Computed values

At the DFT-r2SCAN level, the (001) facet of Ba₇Bi₃O₂ in I4/mmm, no. 139 shows an adsorption energy of whole H2 in r2SCAN of -0.11 eV.

According to DFT-r2SCAN, the (210) surface of Ba2MnO3 in Pnma has an adsorption energy of whole H2 in r2SCAN of -0.12 eV.